Computed values

gas-phase ion-pair dissociation e⁻ + HfCl3(NH2) → HfCl2(NH2)⁺ + Cl⁻ + e⁻ | PBE0-D3(BJ)//ωB97X-D3(BJ) (remark: not checked against measurements) | thermochemical threshold E_th(0 K) 8.78 eV
dissociative attachment process e + HfOI2 → O⁻ + HfI2 in the gas phase | CCSD(T)//ωB97X-D3(BJ) (remark: not checked against measurements) | thermochemical threshold E_th(0 K) 6.09 eV
gas-phase ion-pair formation e⁻ + FeCp(SiH3)(CO)2 → FeCp(CO)2⁺ + SiH3⁻ + e⁻ | B2GP-PLYP-D3(BJ)//ωB97X-D3(BJ) (remark: not checked against measurements; the double hybrid and the other functionals disagree) | thermochemical threshold E_th(0 K) 9.70 eV
appearance of O⁺ from gaseous MoO2S under electron impact (co-products: MoOS + 2 e⁻) | ωB97M-V//ωB97X-D3(BJ) (remark: not checked against measurements) | thermochemical threshold E_th(0 K) 19.40 eV
gas-phase dissociative electron attachment e⁻ + MeCpH → MeCp⁻ + H, parent molecule: 1-methylcyclopentadiene | r²SCAN-D4//ωB97X-D3(BJ) (remark: not checked against measurements) | thermochemical threshold E_th(0 K) 1.69 eV
the gas-phase dissociative ionization e⁻ + SeCl(NCO) → SeCl⁺ + NCO + 2 e⁻ | r²SCAN-D4//ωB97X-D3(BJ) (remark: not checked against measurements) | thermochemical threshold E_th(0 K) 11.64 eV
gas-phase DEA channel BCl2(NSi2H6) + e⁻ → BCl(NSi2H6)⁻ (rearranged) + Cl | PBE0-D3(BJ)//ωB97X-D3(BJ) (remark: not checked against measurements) | thermochemical threshold E_th(0 K) 2.46 eV
appearance of F⁺ from gaseous BHF under electron impact (co-products: BH + 2 e⁻) | CCSD(T)//ωB97X-D3(BJ) (remark: not checked against measurements) | thermochemical threshold E_th(0 K) 23.53 eV
appearance of O⁺ from gaseous SeOBr under electron impact (co-products: SeBr + 2 e⁻) | r²SCAN-D4//ωB97X-D3(BJ) (remark: not checked against measurements) | thermochemical threshold E_th(0 K) 17.81 eV
the gas-phase dissociative electron attachment e⁻ + HfCl2Br → HfClBr + Cl⁻ | r²SCAN-D4//ωB97X-D3(BJ) (remark: not checked against measurements) | thermochemical threshold E_th(0 K) 1.84 eV
gas-phase dissociative electron attachment e⁻ + Sn(OMe)4 → Sn(OMe)3 + OCH3⁻ | ωB97M-V//ωB97X-D3(BJ) (remark: not checked against measurements) | thermochemical threshold E_th(0 K) 1.58 eV
the gas-phase dissociative electron attachment e⁻ + SnH(NMe2) → Sn(NMe2) + H⁻ | CCSD(T)//ωB97X-D3(BJ) (remark: not checked against measurements) | thermochemical threshold E_th(0 K) 2.00 eV
the gas-phase dissociative electron attachment e⁻ + Ir(hfac)(C2H4) → Ir(C2H4)⁻ + hfac, hfac: hexafluoroacetylacetonato | B2GP-PLYP-D3(BJ)//ωB97X-D3(BJ) (remark: not checked against measurements; a ground state's spin is unsure) | thermochemical threshold E_th(0 K) 3.67 eV
gas-phase ion-pair formation e⁻ + Fe(dmbd) → Fe⁻ + dmbd⁺ + e⁻, dmbd: 2,3-dimethylbutadiene | r²SCAN-D4//ωB97X-D3(BJ) (remark: not checked against measurements) | thermochemical threshold E_th(0 K) 9.24 eV
gas-phase dissociative ionization e⁻ + BHEt → BH + C2H5⁺ + 2 e⁻ | B2GP-PLYP-D3(BJ)//ωB97X-D3(BJ) (remark: not checked against measurements) | thermochemical threshold E_th(0 K) 11.58 eV
dissociative attachment of a free electron to SiOF2 (gas phase, products SiF2⁻ and O) | CCSD(T)//ωB97X-D3(BJ) (remark: not checked against measurements) | thermochemical threshold E_th(0 K) 4.98 eV